1. H adatom on free-standing penta-PdS₂ monolayer: hybrid DFT (HSE06) (remark: such sites, shapes and spins missed their lab check) height of the H atom above the outermost atomic plane (q = 0) 1.56 Å, Q_B(H) at q = 0 0.00 e, net magnetic moment from spin at q = -1 0.0 μ_B, nearest-neighbour H–S distance in charge state -1 1.46 Å, Q_B(H) at q = -1 0.22 e
2. hydrogen adatom on free-standing single-layer 1T-SnSe₂: hybrid DFT (HSE06) (remark: such sites, shapes and spins missed their lab check) height of the H atom above the outermost atomic plane (q = -1) 0.72 Å, Q_B(H) at q = -1 -0.05 e